Simulation summary

GaCoF6 (#148)
functional: PBEsol
transverse speed of sound in a polycrystal: 3.049 km/s
elastic Debye temperature: 434.3 K

TiCoIrAl (#93)
functional: PBEsol
transverse speed of sound in a polycrystal: 2.923 km/s
elastic Debye temperature: 412.2 K

CrFe2Ni9 (#123)
functional: PBEsol
transverse speed of sound in a polycrystal: 3.546 km/s
elastic Debye temperature: 535.5 K

UPt2In (#139)
functional: PBEsol
transverse speed of sound in a polycrystal: 1.180 km/s
elastic Debye temperature: 149.3 K

CaTiSeO6 (#162)
functional: SevenNet-0 (machine-learned potential)
transverse speed of sound in a polycrystal: 2.806 km/s
elastic Debye temperature: 399.1 K

Lu2SSe2 (C2)
functional: SevenNet-l3i5 (machine-learned potential)
transverse speed of sound in a polycrystal: 1.966 km/s
elastic Debye temperature: 217.9 K

Eu2InBi5 (I4/mmm)
functional: HSE06
remark: not the ground state
transverse speed of sound in a polycrystal: 1.235 km/s
elastic Debye temperature: 132.0 K

Ga4Al2As3P3 (#156)
functional: r²SCAN
transverse speed of sound in a polycrystal: 3.490 km/s
elastic Debye temperature: 414.2 K

BaOsGeO6 (#162)
functional: MACE-MPA-0 (machine-learned potential)
transverse speed of sound in a polycrystal: 1.981 km/s
elastic Debye temperature: 265.1 K

MgTiHgGa (#47)
functional: r²SCAN
transverse speed of sound in a polycrystal: 2.497 km/s
elastic Debye temperature: 317.5 K

CuCoBr2I2 (P1)
functional: r²SCAN
transverse speed of sound in a polycrystal: 0.991 km/s
elastic Debye temperature: 102.9 K

Cs2NaFeBr6 (#225)
functional: PBEsol
remark: not the ground state
transverse speed of sound in a polycrystal: 1.521 km/s
elastic Debye temperature: 159.5 K

Au5NiP (#123)
functional: PBEsol
remark: doubtful
transverse speed of sound in a polycrystal: 1.359 km/s
elastic Debye temperature: 180.2 K

Ta2Ag9Ni (I4/mmm), I4/mmm order with 67% unlike pairs
functional: MACE-MPA-0 (machine-learned potential)
transverse speed of sound in a polycrystal: 1.703 km/s
elastic Debye temperature: 219.9 K

LiCu2TaSeS3 (#46)
functional: MACE-MPA-0 (machine-learned potential)
transverse speed of sound in a polycrystal: 1.793 km/s
elastic Debye temperature: 204.8 K

Mn2Co4AlGe (#166)
functional: r²SCAN
transverse speed of sound in a polycrystal: 3.778 km/s
elastic Debye temperature: 555.5 K

Mn3Cu5 (#10)
functional: PBEsol
transverse speed of sound in a polycrystal: 2.721 km/s
elastic Debye temperature: 398.1 K

ordered LiIn0.5Ga0.5Se2 (#121)
functional: SOGGA
transverse speed of sound in a polycrystal: 1.660 km/s
elastic Debye temperature: 193.4 K

Cu2CaSiS3Se (#8)
functional: r²SCAN
transverse speed of sound in a polycrystal: 2.350 km/s
elastic Debye temperature: 288.4 K

YMnC (#131)
functional: PBEsol
remark: not the ground state
transverse speed of sound in a polycrystal: 3.531 km/s
elastic Debye temperature: 467.7 K

BaCoO2H (#123)
functional: AM05
transverse speed of sound in a polycrystal: 3.476 km/s
elastic Debye temperature: 508.9 K

TaNi3AlGa (#51)
functional: MACE-MPA-0 (machine-learned potential)
transverse speed of sound in a polycrystal: 2.619 km/s
elastic Debye temperature: 373.2 K

La2Rh4FeP3 (#115)
functional: PBEsol
transverse speed of sound in a polycrystal: 2.937 km/s
elastic Debye temperature: 384.4 K

RbGdSeS (P2/m)
functional: r²SCAN
transverse speed of sound in a polycrystal: 2.275 km/s
elastic Debye temperature: 242.4 K